Simulation summary

Formula; Space group; Case; Method; Remark; Maximum atom-resolved spin moment [μB]
Zn₆Sr₈SF₂₇; P6̄, No. 174; -; r2SCAN+rVV10; -; 0.584
K₂H₂Co₃V₂O₁₀; C2/m, No. 12; -; HSE12; -; 2.715
SnTi₃; Pm3̄m, No. 221; Mn_Ti, substituted fraction x = 1/24; r2SCAN+rVV10; -; 3.933
Co₃C₂Se₂O₁₀; C2/m, No. 12; -; TM; -; 2.663
Mn2NiO8; P-3; sheet, 3 layers; rVV10; -; 1.299
MnAg₃F₇(010); Cm, No. 8; t_film = 7.1 Å; HSE03; -; 2.676
ZnRu₃Mn₃P₄; P6̄m2, No. 187; -; HSE12s; -; 4.042
Cd4Sn8Zn4O15N; Cm; -; r2SCAN+D3(BJ); doubtful: the moment doesn't fit the electron count, so bands are partly filled on this k-mesh; 0.116
RuCuLiBr₆; R3, No. 146; -; B3LYP; -; 0.964
Ta₂TiSe₄(010); C2/m, No. 12; t_film = 8.5 Å; HSE06; -; 1.460
Co₃MnMgO₈; C2, No. 5; -; vdW-DF-C09; -; 2.562
CoUBa₂O₆; Fm3̄m, No. 225; -; r2SCAN; -; 2.568
BaCrS2; P4/nmm; (100) surface, 9.1 Å film; HISS; -; 3.514
CoNa₃O₂(100); P4₂/mnm, No. 136; t_film = 4.6 Å; HISS; -; 1.861
Ti₃WO₈; Immm, No. 71; -; HISS; -; 0.630
Tb₂O₃(0001); P3̄m1, No. 164; t_film = 5.8 Å; PBEsol+U; -; 5.883